Computed values

## cubic boron nitride (F4̄3m, no. 216), boron–nitrogen divacancy, charge -1, spin 1/2, about Cs symmetry, nucleus: B with 4 N at 1.47 to 1.59 Å, 3.05 Å from the atom with the most spin, mean of 2 alike
HSE06 results
remark: in a test radical the isotropic part was over 25% off the all-electron value
A(¹¹B) principal value (smallest in magnitude): -2.17 MHz
¹¹B principal hyperfine component A2 (intermediate in magnitude): -4.11 MHz
principal ¹¹B hyperfine coupling constant with the largest absolute value: -4.78 MHz
core-polarization correction to the ¹¹B Fermi-contact hyperfine coupling: 0.38 MHz